{"formula": "CdGa4Sb4Se", "sg": "R3m, no. 160", "xc": "PET-MAD-S 1.6 (machine-learned potential)", "lowest Γ-point phonon frequency excluding acoustic modes (imaginary reported as negative) [cm⁻¹]": 30.62}
{"formula": "MgCd3SeTe3", "sg": "P3m1, no. 156", "xc": "r2SCAN", "formation energy per atom [eV per atom]": -0.72}
{"formula": "Mo3Pt4Co", "sg": "Cmm2, no. 35", "xc": "r2SCAN", "average volume per atom [Å3/atom]": 14.8}
{"formula": "Ti3NbC2N2", "sg": "R-3m, no. 166", "xc": "PET-OMAD-S (machine-learned potential)", "bulk modulus [GPa]": 257}
{"formula": "La9Ir2Sn3", "sg": "P-3m1, no. 164", "xc": "r2SCAN", "average volume per atom [Å3/atom]": 33.2}
{"formula": "La3CdO4", "sg": "Pm-3m, no. 221", "xc": "PBEsol", "formation energy per atom [eV per atom]": -2.46}
{"formula": "CdMg2S2Se", "sg": "R3m", "xc": "r2SCAN", "average volume per atom [Å3/atom]": 24.6}
{"formula": "NpCu4Al8", "sg": "I4/mmm, no. 139", "case": "biaxial ε∥ = +1.5%, (001) plane", "xc": "PET-OMat-S (machine-learned potential)", "average volume per atom [Å3/atom]": 15.6}
{"formula": "carbonyl sulfide", "sg": "R3m, no. 160", "xc": "rVV10", "average volume per atom [Å3/atom]": 20.2}
{"formula": "Cd5ZnS3Se3", "sg": "P3m1, no. 156", "xc": "r2SCAN", "formation energy per atom [eV per atom]": -0.76}
{"formula": "TaAlGe", "sg": "I4mm, no. 107", "xc": "PBEsol", "calculated E_gap [eV]": 0.00}
{"formula": "LaFe3O4", "sg": "Pm-3n, no. 223", "xc": "PBEsol+SOC", "net magnetization [μB/atom]": 1.15}
{"formula": "Nb2RuIrO8", "sg": "Imm2, no. 44", "case": "biaxial ε∥ = +1%, (001) plane", "xc": "MACE-MPA-0 (machine-learned potential)", "average volume per atom [Å3/atom]": 11.7}
{"formula": "LaSi3", "sg": "Pm-3m, no. 221", "xc": "GAM", "average DOS within approximately ±0.4 eV of the Fermi level [states/eV per atom]": 0.476}
{"formula": "Ga4TeS3", "sg": "Pm, no. 6", "case": "P1 site ordering, fraction of unlike pairs = 39%", "xc": "MN12-SX", "calculated E_gap [eV]": 1.77}
{"formula": "RuRhCo2Al4", "sg": "I4/mmm, no. 139", "xc": "PET-OMat-S (machine-learned potential)", "modulus of rigidity (Hill average) [GPa]": 113.2, "Hill-averaged Young's modulus [GPa]": 281.4, "elastic stiffness c11 [GPa]": 336.9, "elastic stiffness c12 [GPa]": 88.59, "elastic stiffness c13 [GPa]": 116.1, "elastic stiffness c33 [GPa]": 327.5}
{"formula": "Bi4Ga4Se8TeS3", "sg": "Pm, no. 6", "xc": "PET-MAD-S 1.6+D3(BJ) (machine-learned potential)", "average volume per atom [Å3/atom]": 26.9}
{"formula": "Sc3InSe3S3", "sg": "R3, no. 146", "xc": "PBEsol", "calculated E_gap [eV]": 1.01}
{"formula": "PtNb2S6", "sg": "P1, no. 1", "xc": "BEEF-vdW", "remark": "doubtful: it includes the strain energy of another functional's geometry", "formation energy per atom [eV per atom]": -0.77}
{"formula": "Ti5Al2C3", "sg": "R-3m", "case": "+2% uniaxial strain along [11-20]", "xc": "r2SCAN", "average volume per atom [Å3/atom]": 13.3}
{"formula": "Ti5WRe4", "sg": "P4/mmm, no. 123", "case": "at 4 GPa", "xc": "r2SCAN+SOC", "average volume per atom [Å3/atom]": 14.9}
{"formula": "LiMgPtBi", "sg": "F-43m, no. 216", "xc": "BLYP", "average volume per atom [Å3/atom]": 20.0}
{"formula": "GeH8", "sg": "I-4m2, no. 119", "case": "at 1 GPa", "xc": "GW (G0W0 from HSE06)", "calculated E_gap [eV]": 10.39}
{"formula": "MgAuAs", "sg": "P6_3/mmc, no. 194", "xc": "HSE06", "remark": "doubtful", "average DOS within approximately ±0.2 eV of the Fermi level [states/eV per atom]": 0.116}
{"formula": "Ag2PdO2", "sg": "Immm, no. 71", "case": "+2% equibiaxial strain in (010), other strain components zero", "xc": "PBEsol", "remark": "without LO-TO splitting", "highest optical phonon frequency at Γ [cm⁻¹]": 466}
{"formula": "Zr4PtGa", "sg": "I422", "xc": "r2SCAN", "a [Å]": 6.710, "cell parameter along the c axis [Å]": 5.403, "D_calc [g/cm³]": 8.597, "average nearest-neighbour interatomic distance [Å]": 2.813}
{"formula": "Ag8Sn", "sg": "I4/mmm, no. 139", "xc": "HSE06", "remark": "doubtful", "average DOS within approximately ±0.2 eV of the Fermi level [states/eV per atom]": 0.201}
{"formula": "BaCu2O3", "sg": "Cmmm", "xc": "MACE-MPA-0 (machine-learned potential)", "ΘD (elastic) [K]": 368.6}
{"formula": "YbNi2As2", "sg": "I4/mmm, no. 139", "xc": "HSE06", "calculated E_gap [eV]": 0.00}
{"formula": "Mg2Zn2SeTe3", "sg": "P-4m2, no. 115", "xc": "PBEsol", "reciprocal of the direction-averaged inverse hole effective mass [m_e]": 0.313, "modulus of rigidity (Hill average) [GPa]": 16.02, "Hill-averaged Young's modulus [GPa]": 42.98, "elastic stiffness c11 [GPa]": 72.97, "elastic stiffness c12 [GPa]": 23.00}
{"formula": "Co2Ga2Se5", "sg": "P-3m1, no. 164", "xc": "HSEsol", "calculated E_gap [eV]": 0.00}
{"formula": "Mo3Rh4Co", "sg": "Cmm2, no. 35", "xc": "LDA", "average DOS within approximately ±0.2 eV of the Fermi level [states/eV per atom]": 1.110}